DFT results

Calculations on As_Ni in the outermost plane of the ferromagnetic Ni(100) surface with rev-vdW-DF2 yield a height h of As above the top atoms of the bare surface of 0.15 Å, an off-site displacement of As of 0.15 Å, a shortest d(As–Ni) of 2.47 Å, a Bader effective charge of As of -0.12 e, a change in the slab's total magnetization of -2.1 μ_B and a maximum host-atom displacement of 0.03 Å.

With rev-vdW-DF2, we obtain for As substituting for one Zr atom at a depth of 4.6 Å in Si-terminated ZrSi2(021) (in the c < a < b setting) (remark: metastable, as a structure with a displaced host atom lies lower) a height h of As above the top atoms of the bare surface of -4.04 Å, an off-site displacement of As of 0.76 Å, a shortest d(As–Si) of 2.50 Å, a Bader effective charge of As of -0.41 e and a maximum host-atom displacement of 0.37 Å.

With rev-vdW-DF2, we obtain for one As atom filling a single Ti vacancy 0.4 Å beneath the Si/Ti-terminated (210) facet of TiSi (axes b < c < a) a height h of As above the top atoms of the bare surface of -0.39 Å, an off-site displacement of As of 0.57 Å, a shortest d(As–Si) of 2.40 Å, a shortest d(As–Ti) of 2.70 Å, a Bader effective charge of As of -0.53 e and a maximum host-atom displacement of 0.23 Å.